Simulation summary

| Crystal | Space group | Theory | Lattice parameter a [Å] | Lattice constant c [Å] | Mass density [g/cc] | Mean nearest-neighbour (NN) spacing [Å] |
|---|---|---|---|---|---|---|
| CoGa2Al6 | P-62m | r²SCAN | 6.788 | 3.528 | 4.250 | 2.480 |